## the reaction 1/2 [RuCl2(CO)3]2(g) + HCHO(g) → Ru(s) + 4 CO(g) + 2 HCl(g)
ωB97M-V with measured sublimation enthalpies results
remark: this method missed its lab check
heat of reaction at 298 K (ΔH): 1.77 eV

## the reaction Ti(CH3CH(CH3)O)4(g) + 3/2 [AlCl3]2(g) + 5/2 H2(g) → Al3Ti(s) + 4 CH3C(CH3)O(g) + 9 HCl(g)
ωB97M(2) with measured sublimation enthalpies and rev-vdW-DF2's formation energy of the solid results
remark: the same calculation in ωB97M-V missed its lab check
heat of reaction at 298 K (ΔH): 16.16 eV

## reaction NiCp2(g) + 6 SiH2Cl2(g) → NiSi2(s) + 2 CpH(g) + 4 SiHCl3(g) + 3 H2(g)
CCSD(T) with measured sublimation enthalpies and rev-vdW-DF2's formation energy of the solid results
heat of reaction at 298 K (ΔH): -1.89 eV

## deposition of MoSi₂(s) from Mo(PF₃)₆(g) and 2 SiH₂I₂(g), releasing 6 PF₃(g) and 4 HI(g)
ωB97M-V with measured sublimation enthalpies and rev-vdW-DF2's formation energy of the solid results
remark: this method missed its lab check
heat of reaction at 298 K (ΔH): 3.04 eV

## reaction Ir(MeCp)(cod)(g) + 75/2 H2O2(g) → Ir(s) + 14 CO2(g) + 47 H2O(g), cod: 1,5-cyclooctadiene
ωB97M-V with measured sublimation enthalpies results
remark: this method missed its lab check
heat of reaction at 298 K (ΔH): -122.20 eV

## gas-to-solid reaction forming one Mo(s) from MoBr₄(g) and 4/3 SiH₃CH₃(g), with 4/3 SiBr₃CH₃(g) and 2 H₂(g) as by-products
ωB97M-V with measured sublimation enthalpies results
remark: this method missed its lab check
heat of reaction at 298 K (ΔH): -3.64 eV

## the reaction Rh(Me-amd)(CO)2(g) → Rh(s) + CH3NC(CH3)NCH2(g) + 2 CO(g) + 1/2 H2(g), Me-amd: N,N'-dimethylacetamidinate
ωB97M-V with measured sublimation enthalpies results
remark: this method missed its lab check
heat of reaction at 298 K (ΔH): 1.14 eV

## reaction Co(CO)3(NO)(g) + 9/2 SiH2I2(g) → CoSi2(s) + 5/2 SiI2(g) + 3 CO(g) + NH3(g) + H2O(g) + 4 HI(g)
ωB97M(2) with measured sublimation enthalpies and rev-vdW-DF2's formation energy of the solid results
remark: the same calculation in ωB97M-V missed its lab check
heat of reaction at 298 K (ΔH): 4.81 eV

## reaction TiBr4(g) + 5/2 [AlCl3]2(g) + 7/2 H2(g) → TiAl(s) + 4 AlBrCl2(g) + 7 HCl(g)
CCSD(T) with measured sublimation enthalpies and rev-vdW-DF2's formation energy of the solid results
heat of reaction at 298 K (ΔH): 9.96 eV

## reaction Ru(tmm)(CO)3(g) + 6 Al(C2H5)3(g) → RuAl6(s) + CH3C(CH2)CH3(g) + 10 C2H4(g) + 8 C2H6(g) + 3 CO(g), tmm: trimethylenemethane
ωB97M(2) with measured sublimation enthalpies and rev-vdW-DF2's formation energy of the solid results
remark: the same calculation in ωB97M-V missed its lab check
heat of reaction at 298 K (ΔH): 1.63 eV